Crystal & Symmetry & System & Method & Remark & Result \\
\hline
C7H9NO2S & P1, #1 & at 2 gigapascals & DFT (LDA) & - & theoretical energy gap 3.78 eV \\
SbIn3S4Te2 & Cm & -1.6% uniaxial strain along [001] & DFT-r2SCAN & - & volume 32.6 Å³/atom \\
C12H14Cl4N4O2Pt & P-1, #2 & at 3 gigapascals & rVV10 & - & theoretical minimum direct band gap 1.603 eV \\
Se2S & P21 & -2.4% biaxial strain in the (001) plane & rev-vdW-DF2 & doubtful: it relaxed to a cell whose proportions differ from the given one's by over 8% & electron effective mass 0.33 m_0 \\
ZrSnS2Se2 & Cm, #8 & +3% equibiaxial strain in (010) & DFT-r2SCAN & - & unit cell dimension a 13.53 Å; lattice parameter b 7.449 Å; c 7.734 Å; crystallographic density Dx 4.468 g/cm^3; average nearest-neighbor distance 2.603 Å; shortest Sn–neighbor distance in the first coordination shell 2.594 Å \\
indium selenide In2Se5 & Cc, #9 & uniaxially strained by -2% along [100] & rev-vdW-DF2 & - & electron effective mass 0.23 m_0 \\
lanthanum nickel aluminum oxide La2NiAlO6 & R-3, #148 & - & r²SCAN+rVV10 & - & electronic DOS in a window of about ±0.2 eV centered on the Fermi energy 0.287 states/eV per atom; electron spin polarization in an energy window around EF 100 %; highest spin magnetic moment among all atomic sites 0.987 μB \\
Fe-Pt compound Fe3Pt & P2/m, #10 & - & rev-vdW-DF2 & - & E_f -0.03 eV per atom \\
TiW3Si2C6 & P3m1, #156 & - & vdW-DF-cx & doubtful: it includes the strain energy of another functional's geometry & E_f 0.24 eV per atom \\
Cd3Zn2Se3TeS & Cm, #8 & - & BEEF-vdW & - & mh* (harmonic average over directions) 0.525 m_0 \\
manganese iron germanide MnFeGe2 & P4/mmm, #123 & using the MnFeSi2 cell parameters & DFT-PBEsol & - & magnetic moment 0.11 μB/atom \\
Rb2MoOCl5 & I4mm, #107 & - & DFT-PBEsol & - & E_f -1.63 eV per atom \\